Computed values

Fe-Co compound FeCo6 in C2/m, no. 12, (11-2)-oriented surface
functional: DFT (r2SCAN)
E_vac − E_F: 4.88 eV

MgNi6As4 (magnesium nickel arsenide) in P-6m2, no. 187, (11-21)-oriented surface, spin-unpolarized
functional: DFT (r2SCAN)
E_vac − E_F: 4.64 eV

MnFe2Co3 in P4/mmm, (101) surface
functional: DFT (r2SCAN)
E_vac − E_F: 3.97 eV

V5Co in Cmmm, (100) surface
functional: DFT (r2SCAN)
E_vac − E_F: 3.77 eV

Co3SnB (cobalt tin boride) in Pm-3m, no. 221, (110)-oriented surface
functional: DFT (r2SCAN)
E_vac − E_F: 4.24 eV

W-Mo compound WMo3 in Fm-3m, no. 225, (331)-oriented surface
functional: DFT (r2SCAN)
E_vac − E_F: 4.24 eV

HfTa2B4 (hafnium tantalum boride) in Immm, no. 71, (112)-oriented surface
functional: DFT (r2SCAN)
E_vac − E_F: 4.26 eV

Ti3Se4 in P63/m, (12-31) surface
functional: DFT (r2SCAN)
E_vac − E_F: 4.61 eV